First-principles data

orthorhombic barium copper tin selenide BaCu2SnSe4 (Ama2), (011) slab, top layer Se, then Ba2Se2, from the bulk band edges / HSE06 / ionization potential: 4.8 eV
stannite Cu2CdSnS4 (I-42m), point defect Al(Sn), at the chemical potential limit most favorable to the defect / r2SCAN with HSE06 band edges / formation energy with the Fermi level at midgap: 0.41 eV